Computed values

At the DFT (r2SCAN) level, a (100) surface slab of Ir1 P1 Te1 (roughly 10 angstroms thick, using the ordered phase's crystallographic axes) shows a WF of 4.89 eV.

At the DFT (r2SCAN) level, a Co3 Fe1 Pd3(100) slab (space group No. 44) (slab thickness = 5.3 Å) shows a WF of 4.31 eV.

According to DFT-LDA, a Rh2 Ru1(001) slab (space group No. 139) (slab thickness = 17.0 Å) has a WF of 5.22 eV.

According to DFT (r2SCAN), the (001) surface of YPt4Ge (space group Pmma) (13.7 Å film) has a WF of 3.82 eV.